DFT results

Crystal; Symmetry; Case; Functional; Remark; Result
periclase (magnesium monoxide); -; F-on-O substitution, charge +1, atom: Mg with 5 O at 2.01 to 2.08 Å and 1 F at 2.21 Å, 2.2 Å from the defect; HSE06 ΔSCF on r2SCAN geometries; "such values missed their lab check, which had only other elements; the frozen core may make Mg's shifts 10 to 20% too large"; Mg 2p core-level binding energy shift from the defect-free crystal 0.74 eV
alpha-quartz SiO2; P3221; Ge on Si's site next to Mg on Si's site, charge -2, atom: Mg with 4 O at 1.88 to 1.92 Å, part of the defect; HSE06 ΔSCF on r2SCAN geometries; "such values missed their lab check, which had only other elements; the frozen core may make Mg's shifts 10 to 20% too large"; Mg 2p core-level shift with respect to Mg_Si in the -2 charge state 0.10 eV